formula	symmetry	system	method	remark	result
rhombohedral CdCo$_3$Ca$_2$	R-3m, No. 166	up-up-down spin configuration	HISS	doubtful	energy relative to the state initialized with parallel spins 115.5 meV per Co atom
hexagonal GaMn$_6$ZrSi$_5$	P-6m2, No. 187	-	PBEsol+SOC	-	computed energy gap 0.00 eV
anti-ThCr2Si2-type BiDy$_2$O$_2$	-	under 5 GPa pressure	HSE06	-	magnetic moment per atom 2.04 μ_B/atom
Ga5SiTe4	I4/m	-	r2SCAN	-	DOS within ~0.2 eV of E$_F$ 0.260 states/eV per atom
Bi2Te3	Fdd2	+2% biaxial strain in the (100) plane	PBEsol	-	energy difference ΔE with respect to the unstrained lattice 2.859 meV per atom; average in-plane normal stress (+ tensile, − compressive) 0.661 GPa
monoclinic ordered ScSi$_{0.25}$Ge$_{0.75}$	Cm, No. 8	-	r2SCAN	-	formation energy from the elements -0.90 eV per atom
IrO3	R-3c	+1% biaxial strain in the (11-20) plane	r2SCAN	-	DOS within ~0.2 eV of E$_F$ 0.472 states/eV per atom; energy difference ΔE with respect to the unstrained lattice 1.878 meV per atom; average in-plane normal stress (+ tensile, − compressive) 3.051 GPa
tetragonal Ti$_4$HfC$_4$P	I4/mmm, No. 139	-	LAK	-	DOS within ~0.2 eV of E$_F$ 0.209 states/eV per atom
tetragonal AuNaC$_2$	P4/mmm, No. 123	+2% (001) biaxial strain	SCAN+rVV10	-	atomic volume 18.1 A^3/atom
C6H18AlCl3N2	Pnma	+2% uniaxial strain along [100]	r²SCAN+D3(BJ)	-	effective mass of electrons 1.15 m0
PdSe	P63mc	-	r²SCAN+rVV10	-	DOS within ~0.2 eV of E$_F$ 0.829 states/eV per atom; Fermi-surface average of v$_F$ 4.816 10⁵ m/s; energy relative to the R-3m phase 152.6 meV per atom
In3PAs2	Immm	-	MACE-MPA-0 (machine-learned potential)	-	formation energy from the elements -0.03 eV per atom